Simulation summary

Within optB88-vdW//rev-vdW-DF2, the surface reaction CH$_3$N_ads → CH$_3$_ads + N_ads on single-crystal Ru(10-11) (remark: not checked against measurements) is found to have a surface reaction energy ΔE, each adsorbate in its own cell of -0.09 eV. the surface reaction TiBr$_4$* + H* → TiBr$_3$* + HBr* on the Al-terminated Al$_3$Ti(110) surface was studied in RPBE//rev-vdW-DF2 (remark: this method puts whole depositions too far uphill; the program warned about an electronic state), where its surface reaction energy ΔE, each adsorbate in its own cell equals 1.22 eV. the reaction CCCC* → 2 C2* on Ni-terminated δ-Ni2Si(100) (axes b < a < c) was studied in r²SCAN+rVV10//rev-vdW-DF2 (remark: not checked against measurements), where its surface reaction energy ΔE, each adsorbate in its own cell equals -0.31 eV. The reaction MoCl5 → MoCl4* + Cl* at a full inhibitor layer of butylphosphonic acid (bound by BuPO3H2 + OH* → PC4H10O3* + H2O; 3.3 per nm²) on amorphous HfO$_2$ with 6.7 OH/nm² (supercell area of 1.19 nm²) was studied in rev-vdW-DF2//r²SCAN+rVV10 (remark: not checked against measurements; one patch of a glass that a learned potential made), where its energy of the adsorbed products relative to the separated reactants equals -0.01 eV. the elementary step Al(CH$_3$)$_3$* + ScI$_3$* → Al(CH$_3$)$_3$I* + ScI$_2$* on Al/Sc-terminated Al$_3$Sc(111) was studied in RPBE//rev-vdW-DF2 (remark: this method puts whole depositions too far uphill; an adsorbate has partly split), where its surface reaction energy ΔE, each adsorbate in its own cell equals 0.82 eV. Within r²SCAN+rVV10//rev-vdW-DF2, the reaction Al(CH3)3F* + RhF5* → Al(CH3)2F* + Rh(CH3)F5* on Rh(111) (remark: this method puts whole depositions too far uphill; a bond is so stretched that an adsorbate may be little more than its pieces; a pose with a barely broken bond is lower; the energy of spin polarization is rev-vdW-DF2's; the slab's lower magnetic state isn't used) is found to have a surface reaction energy ΔE, each adsorbate in its own cell of -0.75 eV. the reaction cyclo[CH(O)CHCHCHCHCH]* + O* → cyclo[CCHCH(O)CHCHCH]* + OH* on Ir(211) was studied in RPBE//rev-vdW-DF2 (remark: not checked against measurements), where its surface reaction energy ΔE, each adsorbate in its own cell equals 0.64 eV. Within RPBE//rev-vdW-DF2, the surface reaction CH$_3$C(CH$_2$)O_ads → CH$_3$C(CH)O_ads + H_ads on single-crystal Mo(110) (remark: not checked against measurements) is found to have a surface reaction energy ΔE, each adsorbate in its own cell of -0.38 eV. The reaction Cl* + H* → HCl(g) (recombinative desorption) at neighbouring atoms of two dimers in one row (Ge-Cl and Ge-H) on otherwise H-covered Si(001) with a (2×1) reconstruction (surface supercell of 2.36 nm²) was studied in HSE06-D3(BJ)//r²SCAN+rVV10 (remark: not checked against measurements), where its energy of reaction to the separated products equals 2.42 eV. the reaction CNH* → CN* + H* on Co(0001) was studied in RPBE//rev-vdW-DF2 (remark: not checked against measurements), where its surface reaction energy ΔE, each adsorbate in its own cell equals -0.18 eV. Within ωB97M-V//r²SCAN+rVV10, the reaction O-H* + MoCp2H2 → O-MoH(C5H5)2* + H2 (MoCp2H2 = bis(cyclopentadienyl)dihydridomolybdenum) at a full inhibitor layer of bis(dimethylamino)dimethylsilane (bound by SiMe2(NMe2)2 + H* → SiC4H12N* + C2H7N; 2.1 per nm²) on amorphous SiO2 with 4.1 OH per nm² (1.45 nm² cell) (remark: not checked against measurements; one patch of a glass that a learned potential made; the separated products may be too high; the slab has a lower form) is found to have a reaction energy including product desorption, relative to the separated reactants of 0.38 eV. Within optB88-vdW//r²SCAN+rVV10, the reaction O-H* + RuO4 → O-RuO3(OH)* on amorphous MoO3 with 4.1 OH per nm² (a model of molybdenum's native oxide) (1.46 nm² cell) (remark: not checked against measurements; one patch of a glass that a learned potential made) is found to have an energy of the adsorbed products relative to the separated reactants of 0.34 eV. the reaction TiCp(NH)Cl* → TiCpCl* + NH* on N/Ti-terminated TiN(100) was studied in optB88-vdW//rev-vdW-DF2 (remark: this method puts whole depositions too far uphill), where its surface reaction energy ΔE, each adsorbate in its own cell equals 1.79 eV. Within optB88-vdW//r²SCAN+rVV10, the reaction O-H* + Ru(dmbd)(CO)3 → O-Ru(CO)3(dmbd·H)* (Ru(dmbd)(CO)3 = tricarbonyl(2,3-dimethylbutadiene)ruthenium) on OH-terminated wz-CoO(0001), 5.7 bridge-bonded OH per nm², a model for cobalt's native oxide (supercell area of 1.40 nm²) (remark: not checked against measurements; this method nearly closes the oxide's gap) is found to have a reaction energy to the adsorbed products relative to the separated reactants (annealed surface) of -0.84 eV. SiBr$_2$I$_2$* → SiBrI$_2$* + Br* on C49 TiSi$_2$(021) (Si-terminated, a < c < b setting) was studied in RPBE//rev-vdW-DF2 (remark: not checked against measurements; the surface itself rearranges; an adsorbate has partly split), where its surface reaction energy ΔE, each adsorbate in its own cell equals -0.71 eV. splitting of chemisorbed PF$_3$ into adsorbed PF$_2$ and a fluorine adatom on Si-terminated Mo$_3$Si(110) was studied in r²SCAN+rVV10//rev-vdW-DF2 (remark: not checked against measurements), where its surface reaction energy ΔE, each adsorbate in its own cell equals -0.01 eV. The reaction [C5H7O2]* + HfCl4 → Cl* + [C5H7O2]HfCl3 at a full inhibitor layer of acetylacetone (enol) (bound by Hacac + NH2* → C5H7O2* + NH3; 3.4 per nm²), less one molecule per cell, on NH$_2$/NH-terminated amorphous Si$_3$N$_4$ (4.3 NH$_2$/nm², 4.3 NH/nm²) (supercell area of 1.16 nm²) was studied in HSE06-D3(BJ)//r²SCAN+rVV10 (remark: not checked against measurements; its edge-sharing tetrahedra may be unusually reactive; one patch of a glass that a learned potential made; the slab has a lower form), where its energy of the adsorbed products relative to the separated reactants equals -0.38 eV. Within ωB97M-V//r²SCAN+rVV10 with a CCSD(T) cluster correction, the reaction Cl* + H* → HCl(g) (recombinative desorption; both atoms leave one Si atom) with both atoms from the first of two neighbouring top atoms that aren't dimerised (SiH-Cl and GeH-H) on otherwise H-covered Si(001) with a (2×1) reconstruction (surface supercell of 2.36 nm²) (remark: not checked against measurements) is found to have an energy of reaction to the separated products of 2.50 eV, a ΔE$_r$ to the adsorbed product state, prior to desorption of 2.34 eV and a desorption energy of the volatile product of 0.16 eV. Al(CH$_3$)ClF* dissociation to AlClF* + CH$_3$* on Al$_3$Ta(110)-Al was studied in rev-vdW-DF2 (remark: this method puts whole depositions too far uphill), where its surface reaction energy ΔE, each adsorbate in its own cell equals 0.73 eV. the reaction CHC* → CH* + C* on Si-terminated NiSi2(111) was studied in RPBE//rev-vdW-DF2 (remark: not checked against measurements), where its surface reaction energy ΔE, each adsorbate in its own cell equals 1.23 eV. the reaction Ti(N(CH3)2)2Cl* → Ti(N(CH3)2)2* + Cl* on Al-terminated γ-TiAl(110) was studied in optB88-vdW//rev-vdW-DF2 (remark: this method puts whole depositions too far uphill), where its surface reaction energy ΔE, each adsorbate in its own cell equals 0.51 eV. Within r²SCAN+rVV10//rev-vdW-DF2, the reaction SiCl$_4$* → SiCl$_3$* + Cl* on Ru/Si-terminated CsCl-type RuSi(110) (remark: not checked against measurements) is found to have a surface reaction energy ΔE, each adsorbate in its own cell of -1.01 eV. Within rev-vdW-DF2, the elementary step SiH$_3$SiH$_2$SiH$_2$* + * → SiH$_2$SiH$_2$* + SiH$_3$* on tetragonal WSi$_2$(112) with Si termination (remark: not checked against measurements) is found to have a surface reaction energy ΔE, each adsorbate in its own cell of -0.93 eV. the reaction cyclo[CCHCHCHCH]* → CHCHCHCHC* on Si-terminated PtSi(011) (axes b < a < c) was studied in RPBE//rev-vdW-DF2 (remark: not checked against measurements; the surface itself rearranges), where its surface reaction energy ΔE, each adsorbate in its own cell equals 0.51 eV.